Computed values

Within RPBE ΔSCF on r2SCAN+rVV10 geometries, a surface Mo atom (bonded to 10 Mo, and to Ru of the adsorbate; 0.1 Å above the adsorbate-free surface's top heavy atom) beside intact adsorbed (2,4-dimethylpentadienyl)(ethylcyclopentadienyl)ruthenium on bare Mo(110) (coverage 0.89 per nm²) (remark: its lab check passed, but had no case like this; partly dissociated, with a bond stretched by over 18%) is found to have a binding energy of the Mo 3d5/2 photoemission line (zero at the Fermi level, calibrated using one measured line) of 227.72 eV and a binding energy offset of the molybdenum 3d5/2 photoemission peak from the substrate's own peak of -0.18 eV.